DFT results

- ordered Sc0.5Ga0.5N (space group C2/m, No. 12): GGA-PBEsol D_calc 5.699 g/cc, mean nearest-neighbour (NN) spacing 2.133 Å, a-axis lattice constant 10.22 Å, lattice parameter b 3.087 Å, unit-cell edge length c 5.336 Å, β (conventional cell) 98.86 deg
- manganese arsenide (MnAs) (space group P63/mmc, No. 194): GGA-PBEsol D_calc 7.283 g/cc, mean nearest-neighbour (NN) spacing 2.459 Å, a-axis lattice constant 3.575 Å, unit-cell edge length c 5.351 Å, mean bond length at the As site for 6-fold coordination 2.459 Å; vs experiment: density = 6.17 g/cm³ (powder, 293 K), a = 3.71, c = 5.691 Å (NiAs type, 293 K)
- ordered Al0.5In0.25Ga0.25P0.5As0.5 (space group R3m, No. 160), periodic 2/2 multilayer: GGA-PBE D_calc 3.960 g/cc, mean nearest-neighbour (NN) spacing 2.430 Å, a-axis lattice constant 4.068 Å, unit-cell edge length c 79.06 Å, mean bond length at the Ga site for 4-fold coordination 2.467 Å, mean bond length at the In site for 4-fold coordination 2.564 Å
- intermetallic RhNiCu (space group P3m1, No. 156): GGA-PBEsol D_calc 10.40 g/cc, mean nearest-neighbour (NN) spacing 2.503 Å, a-axis lattice constant 2.589 Å, unit-cell edge length c 6.193 Å, mean bond length at the Rh site for 12-fold coordination 2.585 Å
- ordered Sn0.5Ge0.5S (space group Cmc21, No. 36): GGA-PBEsol D_calc 4.784 g/cc, mean nearest-neighbour (NN) spacing 2.470 Å, a-axis lattice constant 5.572 Å, lattice parameter b 5.655 Å, unit-cell edge length c 11.26 Å, mean bond length at the S site for 6-fold coordination 2.864 Å
- ordered Si0.5Ge0.5 (space group Pmma, No. 51), periodic 2/2 multilayer: GGA-PBE D_calc 3.814 g/cc, mean nearest-neighbour (NN) spacing 2.404 Å, a-axis lattice constant 3.957 Å, lattice parameter b 3.963 Å, unit-cell edge length c 5.592 Å, mean bond length at the Si site for 4-fold coordination 2.404 Å
- niobium gallium antimonide (Nb6GaSb) (space group Pm-3, No. 200), periodic 1/1 multilayer: GGA-PBE D_calc 8.640 g/cc, mean nearest-neighbour (NN) spacing 2.694 Å, a-axis lattice constant 5.241 Å, mean bond length at the Ga site for 12-fold coordination 2.929 Å, mean bond length at the Sb site for 12-fold coordination 2.931 Å
- NbMoS4 (space group P-6m2): PBE+D3(BJ) D_calc 4.898 g/cc, mean nearest-neighbour (NN) spacing 2.432 Å, a-axis lattice constant 3.223 Å, unit-cell edge length c 11.95 Å, mean bond length at the S site for 3-fold coordination 2.432 Å